Computed values

wurtzite GaN (P63mc), Ca on Ga's site next to Mn on Ga's site, charge -1, spin 2, about Cs symmetry
functional: HSE
total net spin on calcium atoms: 0.00 electrons
total net spin on gallium atoms: 0.10 electrons
total net spin on manganese atoms: 3.80 electrons
total net spin on nitrogen atoms: 0.10 electrons

beta-Ga₂O₃, Ca-on-Ga substitution paired with a Hf-on-Ga substitution, charge +1, spin 1/2, on the Ga site with 6 O at a mean 2.00 Å and the Ga site with 6 O at a mean 2.00 Å, about C1 symmetry
functional: HSE
total net spin on calcium atoms: 0.00 electrons
total net spin on gallium atoms: -0.01 electrons
total net spin on hafnium atoms: 0.00 electrons
total net spin on oxygen atoms: 1.02 electrons